Calculated properties

DFT-r2SCAN predicts that ZnTa2SO5 in P1 (middle pair) (remark: doubtful: the reference from which the result counts may be unsound) has a pair interaction energy E_int (negative values indicate attraction) of 0.162 eV.
DFT-HSE06 gives Ni2B2ClF9 in P1 (middle pair) (remark: not the ground state; doubtful: it includes the strain energy of another functional's geometry) a pair interaction energy E_int (negative values indicate attraction) of -0.214 eV.
HISS predicts that Co3CuAu5In6 in P31m (middle pair) (remark: doubtful: it includes the strain energy of another functional's geometry) has a pair interaction energy E_int (negative values indicate attraction) of -0.872 eV.
DFT-HSE06 gives Ag9Cu9Al16In2 in Cm (dopant pair: middle) (remark: doubtful: it includes the strain energy of another functional's geometry) a pair interaction energy E_int (negative values indicate attraction) of -0.081 eV.
MACE-MPA-0 (machine-learned potential) predicts that Hf12Ga3SiC8 in P31m (close pair) has a pair interaction energy E_int (negative values indicate attraction) of -0.661 eV.
HSE06+D3(BJ) gives Nb9Bi2S16 in C2/m (far configuration) (remark: doubtful: it includes the strain energy of another functional's geometry) a pair interaction energy E_int (negative values indicate attraction) of 0.385 eV.
OFR2 gives Mg5PbGe6O18 in P1 (two dopants in close proximity) (remark: doubtful: it includes the strain energy of another functional's geometry) a pair interaction energy E_int (negative values indicate attraction) of -0.910 eV.
DFT-r2SCAN predicts that Li12Cu3Se2Br13 in P1 (two dopants in close proximity) (remark: doubtful: the reference from which the result counts may be unsound) has a pair interaction energy E_int (negative values indicate attraction) of 1.141 eV.
DFT-PBEsol predicts that Sn2Si6C2Ge5P in P1 (two dopants in close proximity) (remark: doubtful) has a pair interaction energy E_int (negative values indicate attraction) of 0.019 eV.
HSE12s predicts that Pd11SiIn4 in Cm (close pair) (remark: doubtful: it includes the strain energy of another functional's geometry) has a pair interaction energy E_int (negative values indicate attraction) of -0.835 eV.
DFT-HSE06 predicts that Hf2Zr5TaON7 in P1 (middle pair) (remark: doubtful: it includes the strain energy of another functional's geometry) has a pair interaction energy E_int (negative values indicate attraction) of 0.201 eV.
DFT-r2SCAN gives Cd9Al2Zn13O24 in P31m (dopant pair: middle) (remark: doubtful: the reference from which the result counts may be unsound) a pair interaction energy E_int (negative values indicate attraction) of 1.100 eV.
rVV10 gives Ta5CdS12 in P-62m (two dopants in close proximity) (remark: doubtful: the cells may differ in a second way, such as a distortion that only some of them made, so their differences needn't come from the stated change) a pair interaction energy E_int (negative values indicate attraction) of 0.433 eV.
DFT (LDA) predicts that Ni7SiAl8 in Fd-3m (far pair) (remark: doubtful: it includes the strain energy of another functional's geometry) has a pair interaction energy E_int (negative values indicate attraction) of 0.406 eV.
MACE-MPA-0 (machine-learned potential) gives Sr9Al8SnSi18 in P1 (dopant pair: middle) a pair interaction energy E_int (negative values indicate attraction) of 0.059 eV.
PET-OMat-S+D3(BJ) (machine-learned potential) predicts that Ga15Al9Se12P2S10 in Cm (far pair) has a pair interaction energy E_int (negative values indicate attraction) of -0.084 eV.